Crystal  Symmetry  Case  Method  Remark  Result
Cd1 Pb3 Se1 Te3(010) surface  #38  17.6 Å film  DFT (PBEsol)  -  calculated smallest direct gap 0.710 eV
Ir1 Zr2  #140  neutral vacant Ir site (Va_Ir), 24-atom cell, Zr-rich  PET-OMAD-S (machine-learned potential)  -  defect formation energy 1.03 eV
Mg1 Pd1 Pt1 Zr1(110) surface  #216  9.2 Å film  DFT (r2SCAN)  -  calculated band gap 0.00 eV
Al2 Cu9 Y3  #12  neutral vacant Y site (Va_Y) (18-fold site), 28-atom cell  DFT (PBEsol)  -  density of states within about 0.4 eV of the Fermi level 0.518 states/eV per atom
Be1 Hg1 S2(110) surface  #122  5.8 Å film  hybrid DFT (HSE06)  -  electron affinity 3.59 eV
ordered Cd0.25Zn0.75S0.5Se0.5  #6  -  HISS  -  calculated widest gap near the Fermi level 2.853 eV; calculated gap between filled and empty levels 2.853 eV
Ge4 Pd3(11-20) surface  #166  3.9 Å film  hybrid DFT (HSE06)  doubtful: it includes the strain energy of another functional's geometry  surface energy 0.89 J/m2
Fe9 S8  #225  -  SOGGA  doubtful  density of states within about 0.4 eV of the Fermi level 1.007 states/eV per atom; spin polarisation near the Fermi level -54.94 %; largest spin moment on one atom 1.108 μB
CaH2F4  Fddd  (010) surface, 12.6 Å film  hybrid DFT (HSE06)  -  ionization energy 10.26 eV
Sc3MnAl3Si2  P31m  -  DFT (r2SCAN)  not the ground state  density of states within about 0.4 eV of the Fermi level 0.475 states/eV per atom; spin polarisation near the Fermi level -34.49 %; largest spin moment on one atom 2.661 μB
Cd3 Mg3 Se5 Te1  #156  I on the Se site (I_Se) (site 5 of 5), 1 in 20  rVV10  doubtful: it includes the strain energy of another functional's geometry  substitution energy 1.01 eV
Mg3 Ni4 Sc1(110) surface  #123  4.4 Å film  GAM  -  work function 3.26 eV
Mo4 Ta2 Ti1 W2(100) surface  #12  12.8 Å film  vdW-DF3-opt2  doubtful: it includes the strain energy of another functional's geometry  surface energy 3.44 J/m2
Al1 Fe1 Ni4(100) surface  #12  3.8 Å film  PBEsol+SOC  -  work function 4.56 eV
Cs1 Mg1 Na1 O2  #15  -  SCAN+rVV10  -  calculated band gap 3.75 eV
Si1 Ta1 W1  #62  neutral antisite Ta on the Si sublattice (Ta_Si), 24-atom cell  DFT (r2SCAN)  -  mean outward shift of the defect site's first shell of neighbours 0.090 Å; largest shift of a host atom 0.128 Å
Al2 Co2 Ir1 Pt1 Ti2  #115  neutral antisite Co on the Al sublattice (Co_Al), 32-atom cell  DFT (PBEsol)  -  mean outward shift of the defect site's first shell of neighbours 0.033 Å; largest shift of a host atom 0.118 Å
Ir1 Pd1  #70  -  r2SCAN+SOC  -  volume 14.4 Å³/atom
Al2 Fe1 Mn3 Zn2  #69  -  DFT (r2SCAN)  -  density 6.319 g/cm³; mean distance to the nearest neighbour 2.652 Å; lattice constant a 7.490 Å; lattice constant b 7.511 Å; lattice constant c 7.573 Å; mean distance from Fe to its 12 nearest neighbours 2.661 Å
Fe1 Ni9 Pt2  #123  Ga on the Pt site (Ga_Pt), 1 in 8  DFT (r2SCAN)  -  density of states within about 0.4 eV of the Fermi level 0.865 states/eV per atom; spin polarisation near the Fermi level -63.51 %; net spin moment of the cell 41.16 μB; largest spin moment on one atom 3.197 μB
YZrN2  R-3m  Hf substituting for Zr, 1 in 7  DFT (PBEsol)  -  substitution energy -0.02 eV
ordered Mg0.5Zn0.5S(110) surface  #122  5.9 Å film  hybrid DFT (HSE06)  -  electron affinity 2.87 eV
Cl2 Cs1  #2  neutral vacant Cl site (Va_Cl) (1-fold site), 30-atom cell  DFT (r2SCAN)  -  net spin moment of the cell 1 μB; largest spin moment on one atom 0.418 μB
Cl2 K1 Tl1  #166  neutral vacant Tl site (Va_Tl), 28-atom cell, from the pure elements  r2SCAN+rVV10  -  defect formation energy 2.85 eV